Simulation summary

According to r²SCAN, the potassium zinc sulfide K₂Zn₁₃S₁₄ in P4̄m2 has a formation energy of -0.99 eV per atom.

According to HSE06, neutral Va_Se in Sc₂AlSiSe₄ in P3̄m1 (under selenium-rich conditions) has a formation enthalpy of 3.89 eV.

At the RPBE level, a (001)-oriented surface of Co-Pd compound CoPd in Cmcm shows a surface formation energy of 1.48 J/m^2.

At the r2SCAN+rVV10 level, Na₂SbOF₅ in Pca2₁ shows a ρ of 3.78 g/cm3 and an E_coh of 3.98 eV per atom.